{"formula": "cubic SrTiO3 (Pm-3m) with Ce/(Ce+Sr) = 6.25% (1.0×10²¹ cm⁻³)", "case": "periodic array of neutral dopants, at the undoped r2SCAN lattice, no spin-orbit coupling", "xc": "TASK on r2SCAN geometries", "remark": "not checked against measurements; forms that distort the whole host were lower; one dopant per cell can't show mixed charge states", "number of free electrons per dopant atom": 1}
{"formula": "wz-CdSe (P6_3mc) with In substituting on 6.25% of the Cd sites, 1.1×10²¹ cm⁻³", "case": "periodic array of neutral dopants, at the undoped r2SCAN+rVV10 lattice, no spin-orbit coupling", "xc": "TASK on r2SCAN geometries", "remark": "not checked against measurements", "number of free electrons per dopant atom": 1}
{"formula": "Zn2SnO4 (P4122), with 25% of Sn replaced by Ta (3.1 × 10^21 cm^-3)", "case": "periodic array of neutral dopants, at the undoped r2SCAN lattice, no spin-orbit coupling", "xc": "LAK on r2SCAN geometries", "remark": "not checked against measurements; one dopant per cell can't show mixed charge states", "number of free electrons per dopant atom": 1}
{"formula": "MgZnO2 (Pmc21) with 6.25% of the Mg sites occupied by Si (1.3×10²¹ cm⁻³)", "case": "ordered alloy, periodic array of neutral dopants, at the undoped r2SCAN lattice, no spin-orbit coupling", "xc": "DFT (r2SCAN)", "remark": "not checked against measurements", "number of free electrons per dopant atom": 2}
{"formula": "AlAs (F-43m) with Si on 6.25% of the Al sites (1.4×10²¹ cm⁻³)", "case": "periodic array of neutral dopants, at the undoped r2SCAN lattice, no spin-orbit coupling", "xc": "DFT (r2SCAN)", "remark": "not checked against measurements", "number of free electrons per dopant atom": 1}
{"formula": "F-43m 3C-SiC with 1.56% Se occupancy of the C site (7.6×10²⁰ cm⁻³)", "case": "periodic array of neutral dopants, at the undoped r2SCAN lattice, no spin-orbit coupling", "xc": "HSE06 on r2SCAN geometries", "remark": "not checked against measurements", "number of free electrons per dopant atom": 2, "calculated host bandgap before doping [eV]": 2.223}
{"formula": "hydrogen-doped Zn2SnO4 (P4122) (H on 1.56% of O sites, 7.7 × 10²⁰ H atoms per cm³)", "case": "periodic array of neutral dopants, site beside 3 Zn and 1 Sn, at the undoped r2SCAN lattice, site symmetry 1, no spin-orbit coupling", "xc": "TASK on r2SCAN geometries", "remark": "not checked against measurements", "number of free electrons per dopant atom": 1}
{"formula": "tungsten-doped Zn2SnO4 (P4122) (W on 6.25% of Sn sites, 7.7 × 10²⁰ W atoms per cm³)", "case": "periodic array of neutral dopants, at the undoped r2SCAN lattice, no spin-orbit coupling", "xc": "LAK on r2SCAN geometries", "remark": "not checked against measurements; one dopant per cell can't show mixed charge states; dopant states pin the Fermi level, so the carrier count is an estimate", "number of free electrons per dopant atom": 0.79}
{"formula": "BAs (F-43m) with Ge on 6.25% of the B sites (2.3×10²¹ cm⁻³)", "case": "periodic array of neutral dopants, at the undoped r2SCAN lattice, no spin-orbit coupling", "xc": "HSE06 on r2SCAN geometries", "remark": "not checked against measurements", "number of free electrons per dopant atom": 1, "calculated host bandgap before doping [eV]": 1.825}
{"formula": "cubic SrTiO3 (Pm-3m) with Cl/(Cl+O) = 4.17% (2.1×10²¹ cm⁻³)", "case": "periodic array of neutral dopants, at the undoped r2SCAN lattice, no spin-orbit coupling", "xc": "TASK on r2SCAN geometries", "remark": "not checked against measurements; forms that distort the whole host were lower", "number of free electrons per dopant atom": 1}
{"formula": "MgZnO2:In (Pmc2₁, No. 26) with In substituting for 3.12% of the Zn (6.6×10²⁰ cm⁻³)", "case": "ordered alloy, periodic array of neutral dopants, at the undoped r2SCAN lattice, no spin-orbit coupling", "xc": "TASK on r2SCAN geometries", "remark": "not checked against measurements", "number of free electrons per dopant atom": 1}
{"formula": "F-43m GaSb host with selenium incorporated at 3.12% of the antimony lattice positions (5.5×10²⁰ cm⁻³)", "case": "periodic array of neutral dopants, at the undoped r2SCAN+rVV10 lattice, no spin-orbit coupling", "xc": "LAK on r2SCAN geometries", "remark": "not checked against measurements", "number of free electrons per dopant atom": 1}